Calculated properties

Q: What does HSE06 give for ullmannite-type BiIrSe (-0.8% [111] uniaxial strain)?
A: The average volume per atom is 20.8 Å³ per atom.

Q: What does r2SCAN give for BaSnTi2O6 (barium tin titanium oxide) in Cm, monoclinic?
A: The avg. NN distance at the Sn site (12 neighbors) is 2.840 angstrom.